Relaxed structures from a DFT study of the etch step (*N)SiF3 + Cl(g) → *N• + SiClF3(g) (Cl• breaking the last Si-N back bond, from the Si side; once the site has reacted with 2 HF) on amorphous Si3N4 with 4.3 F and 4.3 NH per nm²

They can include metastable forms and reference structures, such as a clean host or a free molecule. Learned potentials proposed many of the starting structures, and made any amorphous part.

A slab (F7H20N41Si31), relaxed in r2SCAN+rVV10 with the first 39 atoms held:
99
Lattice="10.7284 0 0 0.5929 10.8538 0 0 0 22.5" pbc="T T F"
H 2.188 4.547 6
H 5.754 2.33 6.18
H 10.494 4.261 6.169
H 3.997 7.335 6.398
H 6.981 8.052 6.418
H 3.483 2.948 6.589
H 6.258 10.457 6.727
H 5.228 4.859 6.786
Si 1.007 4.577 6.898
H 1.956 8.568 7.009
H 10.335 1.802 7.179
N 3.734 6.919 7.282
Si 5.192 1.868 7.478
N 3.711 2.662 7.536
N 8.811 6.255 7.483
H 2.967 10.382 7.474
N 5.474 0.144 7.553
H 8.732 0.884 7.606
H 11.187 8.916 7.608
N 0.959 6.191 7.706
Si 7.428 7.49 7.714
N 8.138 0.096 7.828
Si 4.791 5.75 7.882
Si 2.231 7.385 7.867
N 10.335 8.554 8.019
N 1.193 3.546 8.275
Si 10.277 6.88 8.401
N 3.258 10.443 8.433
Si 10.619 2.415 8.501
N 6.178 6.616 8.522
Si 6.697 0.455 8.707
N 6.376 2.136 8.839
Si 2.889 3.427 8.774
Si 9.291 9.658 8.783
Si 8.696 4.95 8.914
N 7.897 8.588 8.904
N 9.094 3.269 8.985
N 3.942 4.813 9.137
N 2.371 7.853 9.543
N 0.53 1.142 9.592
Si 3.49 9.26 9.641
Si 2.248 0.788 9.654
Si 7.466 3.05 9.804
N 9.791 5.972 9.787
N 7.272 4.746 9.86
N 3.046 2.276 10.025
N 4.994 8.633 10.004
Si 6.659 8.915 10.05
Si 6.445 6.199 10.2
N 9.67 10.427 10.318
N 7.121 10.537 10.351
Si 3.946 5.076 10.827
Si 10.494 0.279 10.926
N 3.418 10.55 10.863
N 7.116 7.557 11.048
Si 1.973 7.056 11.091
N 5.04 6.269 11.229
N 2.306 5.335 11.274
N 7.685 2.534 11.424
Si 10.03 5.795 11.448
Si 8.442 10.318 11.534
Si 3.671 2.451 11.629
N 4.715 3.77 11.582
Si 4.715 7.909 11.597
N 11.113 7.106 11.715
N 10.483 4.137 11.787
N 0.994 9.793 11.781
N 3.062 7.957 12.118
N 4.745 1.253 12.218
N 10.125 1.388 12.18
Si 9.3 2.862 12.197
Si 1.403 4.248 12.322
Si 4.484 10.63 12.252
N 8.98 8.87 12.435
Si 6.44 1.759 12.485
H 5.063 4.068 12.488
N 8.735 6.036 12.544
Si 7.937 7.518 12.516
Si 10.671 8.594 12.493
N 5.435 9.202 12.505
N 2.288 2.799 12.608
N 7.315 0.369 12.874
Si 2.208 9.278 12.904
H 10.578 1.163 13.058
H 8.719 5.449 13.367
H 5.612 9.057 13.493
N 3.289 10.456 13.545
H 2.482 2.746 13.604
F 6.285 2.74 13.731
F 8.927 3.184 13.716
H 7.55 0.049 13.8
F 1.338 4.929 13.774
F 7.047 7.529 13.845
N 0.939 8.693 13.93
H 1.053 7.917 14.568
Si 2.359 0.372 14.988
F 0.924 1.034 15.003
F 3.383 1.55 15.223
F 3.023 10.281 16.238

A slab (F7H20N41Si31), relaxed in r2SCAN+rVV10 with the first 39 atoms held:
99
Lattice="10.7284 0 0 0.5929 10.8538 0 0 0 22.5" pbc="T T F"
H 2.188 4.547 6
H 5.754 2.33 6.18
H 10.494 4.261 6.169
H 3.997 7.335 6.398
H 6.981 8.052 6.418
H 3.483 2.948 6.589
H 6.258 10.457 6.727
H 5.228 4.859 6.786
Si 1.007 4.577 6.898
H 1.956 8.568 7.009
H 10.335 1.802 7.179
N 3.734 6.919 7.282
Si 5.192 1.868 7.478
N 3.711 2.662 7.536
N 8.811 6.255 7.483
H 2.967 10.382 7.474
N 5.474 0.144 7.553
H 8.732 0.884 7.606
H 11.187 8.916 7.608
N 0.959 6.191 7.706
Si 7.428 7.49 7.714
N 8.138 0.096 7.828
Si 4.791 5.75 7.882
Si 2.231 7.385 7.867
N 10.335 8.554 8.019
N 1.193 3.546 8.275
Si 10.277 6.88 8.401
N 3.258 10.443 8.433
Si 10.619 2.415 8.501
N 6.178 6.616 8.522
Si 6.697 0.455 8.707
N 6.376 2.136 8.839
Si 2.889 3.427 8.774
Si 9.291 9.658 8.783
Si 8.696 4.95 8.914
N 7.897 8.588 8.904
N 9.094 3.269 8.985
N 3.942 4.813 9.137
N 2.371 7.853 9.543
N 0.534 1.148 9.595
Si 3.489 9.258 9.639
Si 2.252 0.791 9.651
Si 7.465 3.049 9.805
N 9.791 5.973 9.787
N 7.272 4.745 9.86
N 3.061 2.273 10.018
N 4.993 8.633 10.004
Si 6.66 8.913 10.051
Si 6.443 6.197 10.2
N 9.676 10.43 10.318
N 7.122 10.536 10.348
Si 3.941 5.075 10.828
Si 10.5 0.287 10.928
N 3.415 10.55 10.861
N 7.121 7.551 11.044
Si 1.973 7.063 11.099
N 5.037 6.27 11.228
N 2.304 5.338 11.282
N 7.682 2.535 11.427
Si 10.027 5.802 11.448
Si 8.446 10.33 11.531
Si 3.662 2.449 11.635
N 4.702 3.772 11.591
Si 4.71 7.908 11.597
N 11.11 7.114 11.716
N 10.475 4.145 11.787
N 0.994 9.807 11.797
N 3.058 7.969 12.127
N 4.743 1.253 12.228
N 10.144 1.406 12.176
Si 9.3 2.871 12.198
Si 4.496 10.622 12.228
Si 1.398 4.247 12.327
N 8.973 8.879 12.435
Si 6.441 1.768 12.491
H 5.038 4.072 12.501
N 8.735 6.043 12.548
Si 7.934 7.522 12.515
Si 10.667 8.6 12.496
N 5.456 9.2 12.489
N 2.266 2.791 12.581
N 7.351 0.399 12.88
Si 2.203 9.298 12.928
H 10.416 1.072 13.091
H 8.728 5.462 13.376
H 5.638 9.066 13.479
N 3.315 10.456 13.544
H 2.269 2.519 13.559
F 6.27 2.755 13.73
F 8.927 3.177 13.721
F 1.316 4.923 13.779
F 7.044 7.535 13.845
H 7.978 10.802 13.78
N 0.926 8.703 13.936
H 1.036 7.94 14.591
Si 3.007 0.069 15.123
F 4.562 0.089 15.396
F 2.492 1.534 15.413
F 2.928 9.982 16.181

A slab (F7H20N41Si31), relaxed in r2SCAN+rVV10 with the first 39 atoms held:
99
Lattice="10.7284 0 0 0.5929 10.8538 0 0 0 25" pbc="T T F"
H 2.188 4.547 6
H 5.754 2.33 6.18
H 10.494 4.261 6.169
H 3.997 7.335 6.398
H 6.981 8.052 6.418
H 3.483 2.948 6.589
H 6.258 10.457 6.727
H 5.228 4.859 6.786
Si 1.007 4.577 6.898
H 1.956 8.568 7.009
H 10.335 1.802 7.179
N 3.734 6.919 7.282
Si 5.192 1.868 7.478
N 3.711 2.662 7.536
N 8.811 6.255 7.483
H 2.967 10.382 7.474
N 5.474 0.144 7.553
H 8.732 0.884 7.606
H 11.187 8.916 7.608
N 0.959 6.191 7.706
Si 7.428 7.49 7.714
N 8.138 0.096 7.828
Si 4.791 5.75 7.882
Si 2.231 7.385 7.867
N 10.335 8.554 8.019
N 1.193 3.546 8.275
Si 10.277 6.88 8.401
N 3.258 10.443 8.433
Si 10.619 2.415 8.501
N 6.178 6.616 8.522
Si 6.697 0.455 8.707
N 6.376 2.136 8.839
Si 2.889 3.427 8.774
Si 9.291 9.658 8.783
Si 8.696 4.95 8.914
N 7.897 8.588 8.904
N 9.094 3.269 8.985
N 3.942 4.813 9.137
N 2.371 7.853 9.543
N 0.535 1.152 9.599
Si 3.488 9.258 9.639
Si 2.254 0.792 9.651
Si 7.465 3.048 9.805
N 9.791 5.973 9.787
N 7.272 4.745 9.86
N 3.066 2.272 10.017
N 4.992 8.634 10.005
Si 6.659 8.912 10.05
Si 6.442 6.196 10.2
N 9.677 10.433 10.317
N 7.121 10.535 10.347
Si 3.941 5.075 10.828
Si 10.504 0.288 10.928
N 3.415 10.551 10.861
N 7.12 7.55 11.043
Si 1.973 7.062 11.099
N 5.036 6.27 11.228
N 2.305 5.337 11.283
N 7.683 2.535 11.427
Si 10.027 5.8 11.447
Si 8.445 10.331 11.527
Si 3.665 2.448 11.635
N 4.705 3.77 11.588
Si 4.709 7.909 11.598
N 11.11 7.111 11.716
N 10.476 4.143 11.785
N 0.992 9.802 11.791
N 3.057 7.97 12.128
N 4.745 1.252 12.23
N 10.162 1.408 12.179
Si 9.305 2.869 12.197
Si 4.495 10.622 12.228
Si 1.399 4.247 12.33
N 8.971 8.879 12.431
Si 6.444 1.769 12.492
H 5.037 4.07 12.5
N 8.735 6.042 12.548
Si 7.934 7.521 12.513
Si 10.665 8.598 12.493
N 5.455 9.2 12.492
N 2.272 2.796 12.582
N 7.364 0.405 12.88
Si 2.2 9.299 12.926
H 10.296 1.013 13.101
H 8.73 5.464 13.377
H 2.244 2.489 13.547
H 5.632 9.064 13.482
N 3.312 10.458 13.543
F 6.272 2.757 13.73
F 8.931 3.167 13.721
F 1.31 4.927 13.779
F 7.045 7.536 13.844
H 7.938 10.775 13.766
N 0.922 8.707 13.934
H 1.028 7.951 14.597
Si 3.01 0.062 15.124
F 4.562 0.022 15.411
F 2.55 1.546 15.407
F 2.888 10.001 16.178

A slab (ClF7H20N41Si31, net moment 1 μB), relaxed in r2SCAN+rVV10 with the first 39 atoms held:
100
Lattice="10.7284 0 0 0.5929 10.8538 0 0 0 25" pbc="T T F"
H 2.188 4.547 6
H 5.754 2.33 6.18
H 10.494 4.261 6.169
H 3.997 7.335 6.398
H 6.981 8.052 6.418
H 3.483 2.948 6.589
H 6.258 10.457 6.727
H 5.228 4.859 6.786
Si 1.007 4.577 6.898
H 1.956 8.568 7.009
H 10.335 1.802 7.179
N 3.734 6.919 7.282
Si 5.192 1.868 7.478
N 3.711 2.662 7.536
N 8.811 6.255 7.483
H 2.967 10.382 7.474
N 5.474 0.144 7.553
H 8.732 0.884 7.606
H 11.187 8.916 7.608
N 0.959 6.191 7.706
Si 7.428 7.49 7.714
N 8.138 0.096 7.828
Si 4.791 5.75 7.882
Si 2.231 7.385 7.867
N 10.335 8.554 8.019
N 1.193 3.546 8.275
Si 10.277 6.88 8.401
N 3.258 10.443 8.433
Si 10.619 2.415 8.501
N 6.178 6.616 8.522
Si 6.697 0.455 8.707
N 6.376 2.136 8.839
Si 2.889 3.427 8.774
Si 9.291 9.658 8.783
Si 8.696 4.95 8.914
N 7.897 8.588 8.904
N 9.094 3.269 8.985
N 3.942 4.813 9.137
N 2.371 7.853 9.543
N 0.536 1.152 9.598
Si 3.488 9.257 9.637
Si 2.256 0.792 9.652
Si 7.464 3.047 9.805
N 9.788 5.974 9.786
N 7.267 4.746 9.852
N 3.066 2.272 10.017
N 4.995 8.627 9.997
Si 6.663 8.912 10.054
Si 6.444 6.197 10.207
N 9.676 10.434 10.316
N 7.122 10.536 10.347
Si 3.94 5.075 10.829
Si 10.504 0.287 10.928
N 3.423 10.548 10.857
N 7.124 7.549 11.043
Si 1.973 7.063 11.102
N 5.035 6.271 11.228
N 2.305 5.338 11.283
N 7.683 2.538 11.426
Si 10.029 5.799 11.448
Si 8.447 10.332 11.529
Si 3.666 2.45 11.637
N 4.706 3.773 11.588
Si 4.707 7.909 11.601
N 11.11 7.112 11.715
N 10.478 4.142 11.781
N 0.996 9.801 11.786
N 3.057 7.972 12.127
N 4.747 1.253 12.227
N 10.158 1.407 12.179
Si 9.306 2.87 12.197
Si 4.496 10.624 12.232
Si 1.4 4.247 12.331
N 8.974 8.878 12.429
Si 6.444 1.771 12.494
H 5.037 4.072 12.501
N 8.735 6.039 12.546
Si 7.937 7.52 12.515
Si 10.668 8.6 12.495
N 5.46 9.203 12.481
N 2.273 2.797 12.584
N 7.36 0.404 12.879
Si 2.202 9.305 12.93
H 10.309 1.021 13.102
H 8.734 5.466 13.38
H 5.656 9.069 13.468
N 3.314 10.463 13.54
H 2.251 2.493 13.551
F 6.273 2.76 13.728
F 8.929 3.171 13.718
F 1.306 4.932 13.776
F 7.043 7.535 13.84
H 7.959 10.791 13.774
N 0.923 8.714 13.933
H 1.022 7.979 14.62
Si 3.022 0.067 15.124
F 4.576 0.026 15.384
F 2.563 1.551 15.396
F 2.882 10.003 16.161
Cl 4.606 9.22 18.484

A slab (F7H20N41Si31), relaxed in r2SCAN+rVV10 with the first 39 atoms held:
99
Lattice="10.7284 0 0 0.5929 10.8538 0 0 0 25" pbc="T T F"
H 2.188 4.547 6
H 5.754 2.33 6.18
H 10.494 4.261 6.169
H 3.997 7.335 6.398
H 6.981 8.052 6.418
H 3.483 2.948 6.589
H 6.258 10.457 6.727
H 5.228 4.859 6.786
Si 1.007 4.577 6.898
H 1.956 8.568 7.009
H 10.335 1.802 7.179
N 3.734 6.919 7.282
Si 5.192 1.868 7.478
N 3.711 2.662 7.536
N 8.811 6.255 7.483
H 2.967 10.382 7.474
N 5.474 0.144 7.553
H 8.732 0.884 7.606
H 11.187 8.916 7.608
N 0.959 6.191 7.706
Si 7.428 7.49 7.714
N 8.138 0.096 7.828
Si 4.791 5.75 7.882
Si 2.231 7.385 7.867
N 10.335 8.554 8.019
N 1.193 3.546 8.275
Si 10.277 6.88 8.401
N 3.258 10.443 8.433
Si 10.619 2.415 8.501
N 6.178 6.616 8.522
Si 6.697 0.455 8.707
N 6.376 2.136 8.839
Si 2.889 3.427 8.774
Si 9.291 9.658 8.783
Si 8.696 4.95 8.914
N 7.897 8.588 8.904
N 9.094 3.269 8.985
N 3.942 4.813 9.137
N 2.371 7.853 9.543
N 0.535 1.153 9.6
Si 3.488 9.258 9.639
Si 2.255 0.792 9.652
Si 7.465 3.049 9.805
N 9.79 5.973 9.787
N 7.272 4.745 9.86
N 3.067 2.271 10.017
N 4.992 8.633 10.005
Si 6.659 8.911 10.05
Si 6.442 6.196 10.2
N 9.677 10.434 10.318
N 7.121 10.534 10.347
Si 3.941 5.075 10.828
Si 10.504 0.288 10.929
N 3.415 10.551 10.861
N 7.12 7.55 11.043
Si 1.973 7.061 11.099
N 5.036 6.27 11.228
N 2.305 5.337 11.284
N 7.682 2.535 11.427
Si 10.028 5.799 11.447
Si 8.444 10.33 11.526
Si 3.665 2.448 11.636
N 4.705 3.771 11.589
Si 4.709 7.909 11.598
N 11.11 7.111 11.716
N 10.476 4.142 11.784
N 0.992 9.802 11.792
N 3.057 7.969 12.128
N 4.746 1.251 12.229
N 10.162 1.409 12.181
Si 9.305 2.87 12.196
Si 4.495 10.622 12.229
Si 1.399 4.247 12.33
N 8.971 8.878 12.431
Si 6.444 1.769 12.491
H 5.035 4.071 12.501
N 8.736 6.04 12.547
Si 7.934 7.52 12.513
Si 10.665 8.598 12.493
N 5.456 9.2 12.493
N 2.273 2.797 12.582
N 7.365 0.405 12.88
Si 2.2 9.299 12.926
H 10.273 1.007 13.103
H 8.731 5.462 13.377
H 2.225 2.471 13.54
H 5.632 9.063 13.482
N 3.312 10.458 13.543
F 6.272 2.755 13.731
F 8.928 3.17 13.719
F 1.305 4.929 13.777
F 7.045 7.533 13.844
H 7.944 10.776 13.766
N 0.922 8.708 13.934
H 1.028 7.953 14.599
Si 2.997 0.065 15.125
F 4.551 0.089 15.405
F 2.475 1.526 15.419
F 2.919 9.968 16.176

A slab (ClF7H20N41Si31, net moment 1 μB), relaxed in r2SCAN+rVV10 with the first 39 atoms held:
100
Lattice="10.7284 0 0 0.5929 10.8538 0 0 0 25" pbc="T T F"
H 2.188 4.547 6
H 5.754 2.33 6.18
H 10.494 4.261 6.169
H 3.997 7.335 6.398
H 6.981 8.052 6.418
H 3.483 2.948 6.589
H 6.258 10.457 6.727
H 5.228 4.859 6.786
Si 1.007 4.577 6.898
H 1.956 8.568 7.009
H 10.335 1.802 7.179
N 3.734 6.919 7.282
Si 5.192 1.868 7.478
N 3.711 2.662 7.536
N 8.811 6.255 7.483
H 2.967 10.382 7.474
N 5.474 0.144 7.553
H 8.732 0.884 7.606
H 11.187 8.916 7.608
N 0.959 6.191 7.706
Si 7.428 7.49 7.714
N 8.138 0.096 7.828
Si 4.791 5.75 7.882
Si 2.231 7.385 7.867
N 10.335 8.554 8.019
N 1.193 3.546 8.275
Si 10.277 6.88 8.401
N 3.258 10.443 8.433
Si 10.619 2.415 8.501
N 6.178 6.616 8.522
Si 6.697 0.455 8.707
N 6.376 2.136 8.839
Si 2.889 3.427 8.774
Si 9.291 9.658 8.783
Si 8.696 4.95 8.914
N 7.897 8.588 8.904
N 9.094 3.269 8.985
N 3.942 4.813 9.137
N 2.371 7.853 9.543
N 0.534 1.149 9.597
Si 3.492 9.257 9.635
Si 2.252 0.79 9.655
Si 7.463 3.05 9.808
N 9.791 5.977 9.79
N 7.271 4.747 9.855
N 3.067 2.268 10.015
N 4.994 8.631 10
Si 6.66 8.912 10.052
Si 6.442 6.195 10.198
N 9.675 10.422 10.318
N 7.119 10.536 10.35
Si 3.943 5.072 10.828
Si 10.489 0.303 10.927
N 3.41 10.542 10.868
N 7.116 7.548 11.044
Si 1.983 7.053 11.092
N 5.035 6.269 11.227
N 2.306 5.334 11.284
N 7.675 2.554 11.43
Si 10.027 5.79 11.45
Si 8.438 10.327 11.531
Si 3.664 2.447 11.636
N 4.7 3.771 11.593
Si 4.72 7.908 11.597
N 0.391 7.109 11.715
N 10.48 4.141 11.786
N 0.982 9.805 11.794
N 3.059 7.97 12.12
N 4.755 1.254 12.212
N 10.146 1.409 12.176
Si 9.302 2.869 12.197
Si 4.513 10.625 12.231
Si 1.401 4.243 12.338
Si 10.648 8.597 12.443
N 8.971 8.866 12.419
Si 6.448 1.766 12.494
H 5.031 4.068 12.507
Si 7.929 7.513 12.516
N 5.462 9.2 12.484
N 2.273 2.795 12.584
N 8.741 6.04 12.551
N 7.322 0.37 12.875
Si 2.235 9.331 12.875
H 10.253 0.996 13.109
H 8.722 5.451 13.374
H 2.161 2.402 13.512
H 5.692 9.083 13.465
N 3.32 10.469 13.536
F 6.28 2.742 13.738
F 8.919 3.177 13.715
H 7.685 0.135 13.79
F 1.307 4.945 13.775
F 7.037 7.526 13.84
N 0.954 8.639 13.892
H 1.014 8.005 14.677
Cl 10.839 10.674 15.024
Si 3.02 0.043 15.134
F 4.588 0.089 15.334
F 2.502 1.489 15.471
F 3.043 9.869 16.169
